tetragonal rutile SnO$_2$, hydrogen in an interstitial position (H$_{\mathrm{i}}$), charge +1, atom: Sn with 6 O at 2.02 to 2.21 Å, 2.6 Å from the defect / HSE06 ΔSCF on r2SCAN geometries (remark: such values missed their lab check, which had only other elements) / Sn 3d core-electron binding energy shift (ΔCEBE) relative to the pristine lattice 0.63 eV